Simulation summary

When gaseous GaCl(NMe2) (name: chloro(dimethylamido)gallium) is calculated with B2GP-PLYP-D3(BJ)//ωB97X-D3(BJ) (remark: not checked against measurements), the vertical IE is 8.47 eV, the adiabatic IP is 7.18 eV, the VEA is 1.65 eV, the adiabatic electron affinity is 2.30 eV and the VDE (anion) is 2.85 eV. We ran r²SCAN+rVV10 on a shorted PbTiO3 FeCAP (P4mm phase, (001) orientation) with IrO2-terminated SrIrO3(001) on both sides (17 cation planes thick, ending in PbO, cubic perovskite SrIrO3 strained to fit the film, abrupt single-domain model, at the interface that the polarization points toward) (remark: not checked against measurements) and found that its density of atomic contacts across the interface between film-side O and electrode-side Ir is 6.6 per nm², its d_min(O_film–Ir_electrode) is 2.14 angstrom, its average O(film)–Ir(electrode) bond length is 2.14 angstrom, its density of atomic contacts across the interface between film-side Pb and electrode-side O is 26.6 per nm², its d_min(Pb_film–O_electrode) is 2.49 angstrom and its average Pb(film)–O(electrode) bond length is 2.49 angstrom. When an O atom (bonded to 4 In at 2.11 to 2.27 Å) in amorphous In-Zn-O with In:Zn = 1:1 (defect-free, quenched sample 4) is calculated with DFT (r2SCAN) (remark: such values missed their lab check; a learned potential made the glass), the ¹⁷O C_Q is 1.13 MHz and the η_Q is 0.49. We ran r²SCAN+rVV10 on the reaction OH(surface) + HBr(g) → Br(surface) + H2O(g) on structurally rearranged OH-functionalized amorphous InGaZnO4 surface following OH-to-Br ligand exchange at 1.7 nm⁻² (1.16 nm² cell) (remark: not checked against measurements; one patch of a glass that a learned potential made) and found that its ΔE_r averaged over coverage from 0 to this value is -0.95 eV and its interval-averaged reaction energy (coverage from 0.9/nm² to the current coverage) is -0.83 eV.